First-principles data

1. monoclinic In$_2$Sb$_2$S$_3$Te$_3$ (space group Cm, No. 8): DFT-PBEsol crystallographic density D$_x$ 5.769 g cm⁻³, average nearest-neighbor distance 2.677 Å, cell length a 19.04 Å, unit cell dimension b 4.111 Å, length of lattice vector c 7.023 Å, cell angle beta (conventional cell) 94.46 degrees
2. orthorhombic hafnium germanate (space group Pmmn, No. 59): DFT-PBE (remark: doubtful) crystallographic density D$_x$ 7.080 g cm⁻³, cell length a 3.135 Å, unit cell dimension b 3.773 Å, length of lattice vector c 12.50 Å
3. hexagonal TiZnLi$_2$O$_4$ (space group P$\bar{6}$m2, No. 187): DFT-PBE crystallographic density D$_x$ 3.675 g cm⁻³, average nearest-neighbor distance 1.933 Å, cell length a 3.445 Å, length of lattice vector c 8.402 Å, avg. NN distance at the Ti site (5 neighbors) 1.933 Å
4. orthorhombic TaSbSe$_5$ (space group Cmcm, No. 63): DFT-PBE crystallographic density D$_x$ 3.469 g cm⁻³, average nearest-neighbor distance 2.546 Å, cell length a 8.491 Å, unit cell dimension b 16.28 Å, length of lattice vector c 9.663 Å, avg. NN distance at the Se site (2 neighbors) 2.704 Å
5. orthorhombic molybdenum trioxide (space group Ama2, No. 40): r2SCAN+D3(BJ) crystallographic density D$_x$ 3.940 g cm⁻³ [experiment: MoO3 (orthorhombic, Pnma): density = 4.69 g/cm³]
6. wurtzite SiGe (space group P63mc): DFT-r2SCAN crystallographic density D$_x$ 3.929 g cm⁻³, average nearest-neighbor distance 2.396 Å, cell length a 3.903 Å, length of lattice vector c 6.452 Å, minimum pair distance r$_{min}$ around Si sites 2.396 Å
7. MgLaLuSe4 (space group I4mm): DFT-PBEsol crystallographic density D$_x$ 6.273 g cm⁻³, average nearest-neighbor distance 2.601 Å, cell length a 4.826 Å, length of lattice vector c 14.87 Å, avg. NN distance at the Se site (2 neighbors) 2.597 Å
8. cubic perovskite KNiF3 (space group Pm-3m), -0.75% biaxial strain in the (001) plane: DFT-PBE (remark: not the ground state) crystallographic density D$_x$ 3.852 g cm⁻³, average nearest-neighbor distance 2.192 Å, minimum first-shell coordination distance d$_{min}$ of Ni 2.020 Å, maximum first-shell bond length around nickel 2.045 Å, strain component in the direction normal to (001) 0.499 % [experiment: unstrained KNiF3 (perovskite, Pm-3m): density = 3.99 g/cm³]
9. Ga4TeSeS2 (space group Fmm2): DFT-r2SCAN crystallographic density D$_x$ 4.632 g cm⁻³, average nearest-neighbor distance 2.531 Å, cell length a 6.249 Å, unit cell dimension b 10.94 Å, length of lattice vector c 11.53 Å, mean first-shell distance ⟨R⟩ for the Ga site 3.029 Å
10. cubic trinickel tetrasulfide (space group Fd$\bar{3}$m, No. 227), -1.6% (001) biaxial strain: DFT-PBEsol crystallographic density D$_x$ 5.096 g cm⁻³, average nearest-neighbor distance 2.166 Å, minimum first-shell coordination distance d$_{min}$ of Ni 2.140 Å, maximum first-shell bond length around nickel 2.256 Å, strain component in the direction normal to (001) 1.607 % [experiment: unstrained Ni3S4 (cubic, Fd-3m): density = 4.77 g/cm³ (298 K)]
11. beta-GaInO$_3$: DFT-PBE crystallographic density D$_x$ 5.999 g cm⁻³, average nearest-neighbor distance 1.925 Å, cell length a 13.21 Å, unit cell dimension b 3.269 Å, length of lattice vector c 6.093 Å, cell angle beta (conventional cell) 101.8 degrees
12. trigonal InAuAsCl (space group P3m1, No. 156): PBE+D3(BJ) crystallographic density D$_x$ 6.019 g cm⁻³, average nearest-neighbor distance 2.613 Å, cell length a 4.319 Å, length of lattice vector c 7.208 Å, avg. NN distance at the Cl site (3 neighbors) 2.788 Å
13. PtIn2 (space group Fm-3m): DFT-PBE crystallographic density D$_x$ 10.38 g cm⁻³, average nearest-neighbor distance 2.805 Å, cell length a 6.477 Å, avg. NN distance at the In site (4 neighbors) 2.805 Å [experiment: density = 10.94 g/cm³ (damiaoite), a = 6.36 Å (CaF2 type)]
14. rhombohedral AsNiO$_3$ (space group R$\bar{3}$c, No. 167): DFT-PBEsol (remark: not the ground state) crystallographic density D$_x$ 5.672 g cm⁻³, average nearest-neighbor distance 1.847 Å, cell length a 5.180 Å, length of lattice vector c 13.73 Å, avg. NN distance at the As site (9 neighbors) 2.497 Å
15. rhombohedral IrCo$_2$RuSi$_8$ (space group R3m, No. 160): DFT-PBE crystallographic density D$_x$ 6.251 g cm⁻³, average nearest-neighbor distance 2.352 Å, cell length a 3.837 Å, length of lattice vector c 39.75 Å, avg. NN distance at the Ir site (8 neighbors) 2.475 Å
16. hexagonal ordered Ta$_{0.5}$Nb$_{0.5}$C (space group P$\bar{6}$m2, No. 187): DFT-PBE crystallographic density D$_x$ 11.01 g cm⁻³, average nearest-neighbor distance 2.240 Å, cell length a 3.111 Å, length of lattice vector c 5.358 Å, avg. NN distance at the C site (6 neighbors) 2.241 Å
17. orthorhombic SnLaLiP$_2$ (space group Pmmm, No. 47): DFT-PBE crystallographic density D$_x$ 5.087 g cm⁻³, average nearest-neighbor distance 2.696 Å, cell length a 4.082 Å, unit cell dimension b 4.110 Å, length of lattice vector c 6.353 Å, avg. NN distance at the Sn site (8 neighbors) 2.891 Å
18. nickel: DFT-PBEsol crystallographic density D$_x$ 9.402 g cm⁻³, average nearest-neighbor distance 2.447 Å, cell length a 3.461 Å, avg. NN distance at the Ni site (12 neighbors) 2.447 Å [experiment: density = 8.902 g/cm³ (at STP), a = 3.51 Å (ground state)]
19. A15 HgTi$_3$: DFT-r2SCAN crystallographic density D$_x$ 8.231 g cm⁻³, average nearest-neighbor distance 2.666 Å, cell length a 5.179 Å, avg. NN distance at the Hg site (12 neighbors) 2.895 Å [experiment: a = 5.189 Å (γ, Cr3Si type)]
20. orthorhombic zirconium monosilicide (space group Cmmm, No. 65): DFT-r2SCAN crystallographic density D$_x$ 5.417 g cm⁻³, average nearest-neighbor distance 2.729 Å, cell length a 3.920 Å, unit cell dimension b 4.914 Å, length of lattice vector c 3.797 Å, avg. NN distance at the Zr site (4 neighbors) 2.729 Å [experiment: ZrSi (Pnma): density = 5.6 g/cm³]
21. orthorhombic Al$_6$CoRh$_5$ (space group Cmmm, No. 65): DFT-PBE crystallographic density D$_x$ 7.689 g cm⁻³, average nearest-neighbor distance 2.556 Å, cell length a 4.214 Å, unit cell dimension b 12.65 Å, length of lattice vector c 5.958 Å, avg. NN distance at the Rh site (8 neighbors) 2.587 Å
22. cubic SrCuH$_3$ (space group Pm$\bar{3}$m, No. 221): DFT-PBEsol crystallographic density D$_x$ 5.027 g cm⁻³, average nearest-neighbor distance 2.007 Å, cell length a 3.707 Å, avg. NN distance at the Cu site (6 neighbors) 1.853 Å
23. Sn (space group Ia-3): DFT (LDA) crystallographic density D$_x$ 6.522 g cm⁻³, average nearest-neighbor distance 2.814 Å, cell length a 7.849 Å, avg. NN distance at the Sn site (4 neighbors) 2.815 Å [experiment: Sn (white tin, I41/amd): density = 7.3 g/cm³ (293 K)]
24. rhombohedral SrBaNCl (space group R3m, No. 160): DFT-PBEsol crystallographic density D$_x$ 4.604 g cm⁻³, average nearest-neighbor distance 2.771 Å, cell length a 3.952 Å, length of lattice vector c 21.96 Å, avg. NN distance at the Cl site (6 neighbors) 3.204 Å
25. rhombohedral NaSbTe$_2$ (space group R$\bar{3}$m, No. 166): DFT-PBEsol crystallographic density D$_x$ 5.377 g cm⁻³, average nearest-neighbor distance 3.100 Å, cell length a 4.357 Å, length of lattice vector c 22.53 Å, minimum pair distance r$_{min}$ around Na sites 3.224 Å [experiment: NaSbTe2 (cubic, Fm-3m): density = 5.24 g/cm³ (X-ray density, metastable, quenched)]
26. Ga3NAs2 (space group Imm2): DFT-r2SCAN crystallographic density D$_x$ 5.627 g cm⁻³, average nearest-neighbor distance 2.137 Å, cell length a 3.740 Å, unit cell dimension b 11.27 Å, length of lattice vector c 5.224 Å, mean first-shell distance ⟨R⟩ for the Ga site 2.043 Å
27. trigonal TiNbHfO$_6$ (space group P3m1, No. 156): DFT (LDA) crystallographic density D$_x$ 7.856 g cm⁻³, average nearest-neighbor distance 2.074 Å, cell length a 3.483 Å, length of lattice vector c 8.353 Å, avg. NN distance at the Nb site (8 neighbors) 2.103 Å
28. W2Sn2S3Se5 (space group P3m1): PBE+D3(BJ) crystallographic density D$_x$ 7.172 g cm⁻³, average nearest-neighbor distance 2.576 Å, cell length a 3.442 Å, length of lattice vector c 24.73 Å, avg. NN distance at the Sn site (6 neighbors) 2.636 Å
29. Mg2SSe (space group P3m1), at 10 GPa: DFT-PBE crystallographic density D$_x$ 3.496 g cm⁻³, average nearest-neighbor distance 2.421 Å, mean first-shell distance ⟨R⟩ for the Mg site 2.498 Å
30. tetragonal magnesium zirconate (space group I4/mcm, No. 140): DFT-PBE crystallographic density D$_x$ 4.276 g cm⁻³, average nearest-neighbor distance 2.123 Å, cell length a 5.626 Å, length of lattice vector c 8.024 Å, avg. NN distance at the Mg site (12 neighbors) 2.853 Å
31. cubic PtZrSi (space group F$\bar{4}$3m, No. 216), -1.5% (001) biaxial strain: DFT-PBE crystallographic density D$_x$ 9.202 g cm⁻³, average nearest-neighbor distance 2.642 Å, minimum first-shell coordination distance d$_{min}$ of Si 2.642 Å, maximum first-shell bond length around silicon 2.642 Å, strain component in the direction normal to (001) 1.730 %
32. orthorhombic NbTa$_2$Si$_6$ (space group C222, No. 21): DFT-PBE crystallographic density D$_x$ 7.814 g cm⁻³, average nearest-neighbor distance 2.586 Å, cell length a 4.810 Å, unit cell dimension b 8.336 Å, length of lattice vector c 6.606 Å, avg. NN distance at the Nb site (10 neighbors) 2.713 Å